Simulation summary

tetragonal ordered Sn0.5Ge0.5S (space group P4mm, No. 99) | r2SCAN+rVV10 | hole effective mass (harmonic mean over directions) 0.309 m0
monoclinic Na2H8AsPO10 (space group Pm, No. 6), at 9 GPa | PBEsol | hole effective mass (harmonic mean over directions) 3.246 m0
tetragonal Y3Si6N11 (space group P4bm, No. 100) | GFN1-xTB (tight binding) (remark: doubtful) | hole effective mass (harmonic mean over directions) 3.729 m0
orthorhombic TaSb2PO10 (space group Amm2, No. 38) | PBEsol (remark: doubtful) | hole effective mass (harmonic mean over directions) 4.059 m0